Th2Mn2Co15 (space group R-3m, No. 166) by DFT-r2SCAN -> density 9.67 g/cm³, cohesive energy 4.79 eV/atom, states at Fermi level 0.68 per eV per atom
Ba4Pt7Si2 (space group R-3m, No. 166) by DFT-r2SCAN -> formation energy -0.9 eV per atom
rhombohedral LaCrO3, transition: Néel by r²SCAN+U fit to orders -> Curie-Weiss temperature by the fit to orders -292 K, magnon bandwidth by the fit to orders 46 meV, magnon speed by the fit to orders 15.6 km/s [experimental value: LaCrO3 (Pnma): Curie-Weiss temperature -600 K (very approximate, Curie-Weiss law poorly obeyed)]
elpasolite Rb2NaAlF6 (space group Fm-3m, No. 225) by DFT-HSE06 -> theoretical least direct gap 9.48 eV